{"compound": "InGaN2", "space_group": "Pc", "system": "neutral Ga vacancy (site 1 of 2), 32-atom cell, from the pure elements", "method": "GGA-PBEsol", "E_f [eV]": 7.46}
{"compound": "Gd2SCl4", "space_group": "C2/c, #15", "system": "neutral chlorine antisite on the sulfur site (Cl_S), supercell size: 28 atoms, reference: pure elements", "method": "r²SCAN", "remark": "doubtful: it includes the strain energy of another functional's geometry", "E_f [eV]": 0.50}